Simulation summary

PET-OMat-S (machine-learned potential) run on HfSiC2 (space group P3m1), neutral vacant silicon site (Va_Si) (site 2 of 3), 36-atom simulation cell, with respect to the elemental phases finished: energy of formation = 6.12 eV